Calculated properties

| Formula | System | Functional | Remark | Lower limit of the base-10 logarithm of the rate of uptake on Si₃N₄ relative to that on SiO₂ at 150 °C | log10 of the Si₃N₄/SiO₂ uptake rate ratio, upper limit, at 150 °C |
|---|---|---|---|---|---|
| amorphous Si₃N₄ with 4.3 NH₂/nm² and 4.3 NH/nm² vs amorphous SiO₂ with 4.1 OH/nm² | initial uptake of bis(2,4-dimethylpentadienyl)ruthenium with no inhibitor, 10 Pa precursor partial pressure | transition-state theory on ωB97M-V//r²SCAN+rVV10 (no better than guessing on published processes) | r2SCAN+rVV10 missed its lab check on sticking probabilities; first steps on ideal surfaces, not a film's selectivity; one patch of a glass that a learned potential made; the limits are for a further step that takes 1 s or no time; the slab has a lower form; this approach missed its lab check on selectivity; uptake on SiO2 is rough | -13.3 | -4.3 |